{"formula": "HfNbPt2", "sg": "Amm2", "xc": "r2SCAN meta-GGA", "mean atomic volume [Å3/atom]": 17.9}
{"formula": "Ti6SnSb", "sg": "No. 200", "xc": "DFT (PBE)", "rigidity modulus [GPa]": 28, "Young's modulus E [GPa]": 79}
{"formula": "SrEuMgH6", "sg": "No. 156", "xc": "r2SCAN+U, with Eu²⁺ and U = 5 eV", "band gap calculated using r²SCAN+U with explicit 4f electrons [eV]": 2.24}
{"formula": "Co7Al", "sg": "No. 225", "xc": "r2SCAN meta-GGA", "largest atomic magnetic moment [μ_B]": 1.94, "volume magnetization μ_0M [T]": 1.53, "abs((N_↑ − N_↓)/(N_↑ + N_↓)) at E_F [%]": 68, "energy by which FM order is favored over the best competing order [meV per magnetic atom]": 135}
{"formula": "Ca2MgTl", "sg": "No. 225", "xc": "r2SCAN meta-GGA", "mean atomic volume [Å3/atom]": 29.1}
{"formula": "LiYSe2", "sg": "No. 141", "xc": "r2SCAN meta-GGA", "crystal density [g/cm³]": 4.51, "cohesive energy [eV/atom]": 4.63}
{"formula": "Ca2CO4", "sg": "No. 62", "xc": "DD-r2SCANH", "E_g^dir − E_g (DD-r2SCANH) [eV]": 0.00}
{"formula": "LaThTe2Cl3", "sg": "No. 63", "xc": "r2SCAN+rVV10", "calculated bandgap [eV]": 0.00}
{"formula": "SrCu6", "sg": "No. 162", "xc": "r2SCAN meta-GGA", "crystal density [g/cm³]": 6.54, "E_hull (compound itself excluded from the hull) [meV/atom]": 92, "cohesive energy [eV/atom]": 3.55, "total density of states (TDOS) at E_F [per eV per atom]": 0.39}
{"formula": "Heusler Ni2HfSn", "xc": "DFT (PBE)", "calculated bandgap [eV]": 0.00, "experimental value": "band gap 0 eV (Heusler, a metal, no gap)"}
{"formula": "Cs2LiAlF6", "sg": "No. 166", "xc": "r2SCAN meta-GGA", "magnetic moment [μB/atom]": 0.00}
{"formula": "CsBaNb2Se6", "sg": "No. 187", "xc": "r2SCAN+rVV10", "calculated bandgap [eV]": 0.00}
{"formula": "Cs3Bi2Br9", "sg": "P-3m1", "xc": "r2SCAN+rVV10", "formation enthalpy [eV/atom]": -1.42}
{"formula": "ScGa3P4", "sg": "No. 215", "xc": "HSE06 hybrid DFT", "calculated bandgap [eV]": 2.19}
{"formula": "Cs2PtP2", "sg": "No. 63", "xc": "HSE06 hybrid DFT", "calculated bandgap [eV]": 1.50}
{"formula": "Y3Mg3MnGe2", "sg": "No. 189", "xc": "DFT (PBE)", "magnetic moment [μB/atom]": 0.35}